Task: estimate the r2SCAN result for Mg3N2 [R-3c].
Answer: min. optical phonon freq. at Γ (imag. as negative) 231.1 1/cm, isotropic average of the lattice thermal conductivity tensor at 300 K 16.82 W m⁻¹ K⁻¹, κph(300 K) perpendicular to the c axis 16.34 W m⁻¹ K⁻¹, lattice contribution to the c-axis thermal conductivity at 300 K 17.77 W m⁻¹ K⁻¹ and lattice thermal conductivity (κxx + κyy + κzz)/3 at 300 K with one isotope per element 17.63 W m⁻¹ K⁻¹